* Cd2HfTiO6 in R3, -3% uniaxial strain parallel to [0001]: PBEsol+DMFT calculated bandgap 4.47 eV
* In2Sc3BN6 in Pm: hybrid DFT (HSE06) calculated bandgap 2.28 eV